First-principles data

[WC] WPd4 [I4/m], (001) slab, 9.6 Å film: D(E) averaged from about 0.2 eV below to about 0.2 eV above E_F = 0.887 states/eV per atom
[optB86b-vdW] Mg2RhNiSb2 [C2/c], silicon incorporated on the antimony sublattice, 1 in 8 (remark: doubtful: it includes the strain energy of another functional's geometry): ΔE_sub = 0.10 eV
[r²SCAN+D3(BJ)] bismuth telluride [R3m], two-dimensional structure, 2 layers: harmonic mean of the directional hole effective masses = 0.557 m₀
[rVV10] WSeTe [Pmmn], two-dimensional structure, 1 layer: cleavage energy E_cl = 0.45 J/m^2